DFT results

Q: What does DFT-r2SCAN give for Ru in P6_3/mmc, #194 (under a constant hydrostatic tension of 2 GPa, in tension along [0001], other stresses relaxed, stress and strain counted from the hydrostatic state) (remark: past the first instability in r2SCAN)?
A: The bond length d of the most stretched Ru–Ru pair at a tensile strain of 22.5% is 3.018 Å.

Q: What does DFT-r2SCAN give for RuAl in Pm-3m, #221 (under a constant hydrostatic pressure of 4 GPa, in tension along [100], other stresses relaxed, stress and strain counted from the hydrostatic state)?
A: The bond length d of the most stretched Ru–Ru pair at a tensile strain of 20% is 3.556 Å.